Computed values

optB86b-vdW on r2SCAN geometries predicts that K_Al in hexagonal AlCV2 [P6_3/mmc] (remark: not checked against measurements) has a heat of solution of potassium (references: bulk K and bulk Al) of 5.62 eV.
PBEsol on r2SCAN geometries predicts that Sb_Ti in tetragonal N2TaTi [I4_1/amd] (ordered alloy) (remark: not checked against measurements) has a heat of solution of antimony (references: bulk Sb and bulk Ti) of 8.07 eV.
RPBE on r2SCAN geometries predicts that Ag_Ni in cubic NiSi2 [Fm-3m] (rich limits from the elemental reference phases or the onset of spontaneous vacancy formation, neglecting secondary compound phases) (remark: not checked against measurements) has a heat of solution of bulk silver at the Ni-rich limit of 3.37 eV and a heat of solution of bulk silver at the Si-rich limit of 2.43 eV.
RPBE on r2SCAN geometries predicts that Cd_i in hexagonal MoP [P-6m2] (remark: not checked against measurements; it pushes an atom of P off its site) has a heat of solution of Cd from bulk cadmium of 7.74 eV.
r2SCAN+rVV10 on r2SCAN geometries gives cobalt interstitial in amorphous GeS2 (q = +2, midgap Fermi level, mean over the most stable site in each supercell) (remark: not checked against measurements; a learned potential made the glass; the guest binds to a flaw of the glass in some cells) an insertion energy relative to bulk Co of 1.44 eV and a solution energy referenced to the isolated Co atom of -3.45 eV.
r2SCAN gives an extra Na atom in amorphous W36Si14N50 (relaxed from the largest voids, mean over sites) (remark: not checked against measurements; a learned potential made the glass; the glass settled further at some sites) an insertion energy relative to bulk Na of -1.15 eV.
r2SCAN predicts that the bound vacancy–nitrogen pair in cubic Au [Fm-3m] (relative to the vacancy-free host, N adjacent to 3 Au, NH3 as N source and H2 as by-product) (remark: not checked against measurements) has a heat of solution without zero-point correction of 5.17 eV and an E_sol (with ZPE) of 4.72 eV.
r2SCAN predicts that Fe_Al in tetragonal Al3Ru2 [I4/mmm] (most favorable crystallographically distinct site) (remark: not checked against measurements) has a heat of solution of iron (references: bulk Fe and bulk Al) of 1.47 eV.
PBEsol on r2SCAN geometries gives Ge_Ta in hexagonal NTa [P-6m2] (remark: not checked against measurements) a heat of solution of germanium (references: bulk Ge and bulk Ta) of 4.32 eV.
r2SCAN predicts that Mg_i in hexagonal B2Hf [P6/mmm] (remark: not checked against measurements; may not be converged with the cell's size; it pushes an atom of B off its site) has a heat of solution of Mg from bulk magnesium of 11.37 eV.
optB86b-vdW on r2SCAN geometries predicts that Bi_Au in cubic Al2Au [Fm-3m] (rich limits from the elemental reference phases or the onset of spontaneous vacancy formation, neglecting secondary compound phases) (remark: not checked against measurements) has a heat of solution of bulk bismuth at the Au-rich limit of 2.81 eV and a heat of solution of bulk bismuth at the Al-rich limit of 1.49 eV.
PBEsol on r2SCAN geometries predicts that Re_Ir in orthorhombic IrSi [Pnma] (rich limits from the elemental reference phases or the onset of spontaneous vacancy formation, neglecting secondary compound phases) (remark: not checked against measurements) has a heat of solution of bulk rhenium at the Ir-rich limit of 1.35 eV and a heat of solution of bulk rhenium at the Si-rich limit of -0.11 eV.
r2SCAN predicts that Li on V's site in VN [P-6m2] (remark: not checked against measurements) has a heat of solution of lithium (references: bulk Li and bulk V) of 2.94 eV.
r2SCAN gives Ta_Nb in tetragonal Al3Nb [I4/mmm] (rich limits from the elemental reference phases or the onset of spontaneous vacancy formation, neglecting secondary compound phases) (remark: not checked against measurements) a heat of solution of bulk tantalum at the Nb-rich limit of 0.43 eV and a heat of solution of bulk tantalum at the Al-rich limit of -1.49 eV.
RPBE on rescaled r2SCAN geometries gives the bound N–vacancy pair, with the vacancy on the Si site, in tetragonal Si2W [I4/mmm] (N with 1 Si and 4 W neighbors, incl. Si vacancy formation, μ_N from NH3 with H2 as product, μ_Si from pure Si) (remark: not checked against measurements; vacancy energies converge slowly with the cell's size in this crystal) a heat of solution without zero-point correction of 4.36 eV and a ΔE_sol (with r2SCAN ZPE correction) of 3.94 eV.
r2SCAN+rVV10 on r2SCAN geometries predicts that a single Mo impurity atom in a bond-switched amorphous SiO2 network at ordinary density (q = +3, midgap Fermi level, mean over the most stable site in each supercell) (remark: not checked against measurements; the glass is a bond-switching model) has an insertion energy relative to bulk Mo of 8.15 eV and a solution energy referenced to the isolated Mo atom of 2.16 eV.
r2SCAN+rVV10 on r2SCAN geometries predicts that an extra Mo atom in amorphous MgAl2O4 (charge +4, Fermi level at mid-gap, mean over cells' lowest sites) (remark: not checked against measurements; a learned potential made the glass) has an insertion energy relative to bulk Mo of 3.42 eV and a solution energy referenced to the isolated Mo atom of -2.56 eV.
HSE06 on r2SCAN geometries gives an extra Co atom in amorphous Ta3N5 (charge +3, Fermi level at mid-gap, mean over cells' lowest sites) (remark: not checked against measurements; a learned potential made the glass; the glass settled further in some cells) a solution energy referenced to the isolated Co atom of -4.47 eV.
RPBE on r2SCAN geometries predicts that Mn_i in tetragonal IrO2 [P4_2/mnm] (remark: not checked against measurements) has a heat of solution of Mn from bulk manganese of 1.47 eV.
HSE06 on r2SCAN geometries gives gold interstitial in amorphous Al2O3 (q = -1, midgap Fermi level, mean over the most stable site in each supercell) (remark: not checked against measurements; a learned potential made the glass) a solution energy referenced to the isolated Au atom of 0.38 eV.
PBEsol on r2SCAN geometries gives Ga_Si in orthorhombic RhSi [Pnma] (remark: not checked against measurements) a heat of solution of gallium (references: bulk Ga and bulk Si) of 0.73 eV.
RPBE on r2SCAN geometries gives Ti on Si's site in ZrSi2 [Cmcm] (the lowest of the inequivalent sites, rich limits set by the pure elements or spontaneous vacancies, ignoring other compounds) (remark: not checked against measurements) a heat of solution of bulk titanium at the Zr-rich limit of -0.22 eV and a heat of solution of bulk titanium at the Si-rich limit of 0.61 eV.
PBEsol on rescaled r2SCAN geometries predicts that the bound N–vacancy pair, with the vacancy on the Ti site, in hexagonal B2Ti [P6/mmm] (N neighboring 2 B, incl. Ti vacancy formation, μ_N from N2(g), μ_Ti from pure Ti) (remark: not checked against measurements) has a heat of solution without zero-point correction of 7.88 eV and a ΔE_sol (with r2SCAN ZPE correction) of 7.90 eV.
PBEsol on r2SCAN geometries predicts that thallium interstitial in amorphous Al2O3 (q = 0, average of the lowest-energy sites of the cells) (remark: not checked against measurements; a learned potential made the glass; charge or spin leaves the guest in some cells) has an insertion energy relative to bulk Tl of 2.50 eV and a solution energy referenced to the isolated Tl atom of 0.12 eV.
r2SCAN on r2SCAN+rVV10 geometries gives one N2 molecule in vitreous HfAl2O5 (lowest-energy solute site in one amorphous cell, centred 2.13 Å from the nearest atom of the solute-free host, minimum solute–host separation r(N–Al) = 2.20 Å) (remark: not checked against measurements; a learned potential made the glass; bonds of the glass change; for the intact gas, which may also react with the glass) a gas insertion energy E_ins (w.r.t. the free gas, negative for binding) of 2.15 eV.
r2SCAN+rVV10 on rescaled r2SCAN geometries predicts that the bound N–vacancy pair, with the vacancy on the V site, in hexagonal Si2V [P6_222] (N uptake from NH3 with H2 evolution, at a site bordered by 4 Si, counting the cost of creating the vacancy by moving one V to its elemental phase) (remark: not checked against measurements) has a heat of solution without zero-point correction of 5.25 eV and a ΔE_sol (with r2SCAN ZPE correction) of 4.82 eV.
DD-PBE0 on r2SCAN geometries gives molybdenum interstitial in amorphous ZrO2 (q = +2, midgap Fermi level, mean over the most stable site in each supercell) (remark: not checked against measurements; a learned potential made the glass; charge or spin leaves the guest in some cells) a solution energy referenced to the isolated Mo atom of -5.06 eV.
RPBE on r2SCAN geometries predicts that an extra In atom in amorphous W64B20N16 (relaxed from the largest voids, mean over sites) (remark: not checked against measurements; a learned potential made the glass) has an insertion energy relative to bulk In of 2.44 eV.
r2SCAN+rVV10 on rescaled r2SCAN geometries predicts that the bound vacancy–phosphorus pair in cubic Pt [Fm-3m] (P coordinated by 8 Pt, vacancy formation energy included, P referenced to gas-phase P2) (remark: not checked against measurements; run without spin, though r2SCAN would give the crystal moments) has a heat of solution without zero-point correction of -1.08 eV and a ΔE_sol (with r2SCAN ZPE correction) of -1.06 eV.
optB86b-vdW on r2SCAN geometries gives Sn_Si in cubic Ni3Si [Pm-3m] (rich limits from the elemental reference phases or the onset of spontaneous vacancy formation, neglecting secondary compound phases) (remark: not checked against measurements) a heat of solution of bulk tin at the Ni-rich limit of -0.33 eV and a heat of solution of bulk tin at the Si-rich limit of 1.48 eV.
r2SCAN+rVV10 on r2SCAN geometries predicts that an extra Rh atom in amorphous ZrSiO4 (charge -1, Fermi level at mid-gap, mean over cells' lowest sites) (remark: not checked against measurements; a learned potential made the glass) has an insertion energy relative to bulk Rh of 3.45 eV and a solution energy referenced to the isolated Rh atom of -2.34 eV.
rev-vdW-DF2 on r2SCAN+rVV10 geometries gives one H2 molecule in vitreous GeSe (lowest-energy solute site in one amorphous cell, centred 2.78 Å from the nearest atom of the solute-free host, minimum solute–host separation r(H–Se) = 2.73 Å) (remark: not checked against measurements; a learned potential made the glass) a gas insertion energy E_ins (w.r.t. the free gas, negative for binding) of 0.04 eV.